Simulation summary

| Compound | Case | Functional | Remark | Back-bond strength as mean ICOHP before modification, O–Cu bonds that stay intact at surface O bonding to 1 added H [eV] | Average O-Cu back-bond ICOHP after surface modification (unbroken bonds, surface O with 1 added H) [eV] |
|---|---|---|---|---|---|
| surface formed by adsorbing HBr on bare Cu<sub>2</sub>O(111) at an areal density of 2.4 nm⁻² | A = 1.24 nm² per surface cell | r²SCAN+rVV10 | a rebuilt layer, which a real surface needn't reach; from a provisional projection | -2.93 | -2.39 |